Computed values

AgBe2AlTe4 (space group I-42m)
functional: r2SCAN+rVV10
density: 5.26 g/cm³
cohesive energy: 3.48 eV/atom

W$_{4}$Si$_{8}$O$_{27}$ (space group P4, #75)
functional: DFT-r2SCAN
formation energy: -2.62 eV/atom